* SnPtO4, neutral vacancy on the O sublattice (V_O) (next to 1 Pt and 2 Sn) in a sheet, periodic cell with 36 atoms: hybrid DFT (HSE06) computed widest gap near the Fermi level 2.904 eV, computed gap between filled and empty levels 2.904 eV
* HfPd2Ag (space group No. 123): HISS density of states within about 0.4 eV of the Fermi level 0.257 states/eV per atom
* IrRh2Zn (100) (space group No. 139), 5.7 Å thick: DFT-LDA work function 5.49 eV
* TaV2Ni (space group No. 40): DFT (PBEsol) density of states within about 0.4 eV of the Fermi level 1.262 states/eV per atom, highest zone-centre vibration of the computed cell 354.8 cm⁻¹, energy of mixing from Ta3Ni and V3Ni in the Pm-3n structure 30.99 meV/atom
* YScInN3 (space group No. 59): DFT (PBEsol) volume 12.7 Å³/atom
* BaCu2O2 (space group No. 141): hybrid DFT (HSE06) computed band gap 2.68 eV
* Cd4S2TeSe (space group No. 82): DFT-LDA energy of formation -0.56 eV/atom
* BaSbO3 (space group C2/m): DFT-LDA (remark: doubtful: it includes the strain energy of another functional's geometry) energy of formation -2.37 eV/atom